First-principles data

crystal, space group, system, functional, result
Pd2Ni5, C2/m, "(100) surface, 12.5 Å film", revPBE, density of states within about 0.2 eV of the Fermi level 1.594 states/eV per atom; spin polarisation near the Fermi level -78.57 %; largest spin moment on one atom 0.809 μB
GaScAl₂N₄, #8, -, PBEsol, mean electronic relative permittivity 7.196; long-wavelength refractive index (mean over directions) 2.683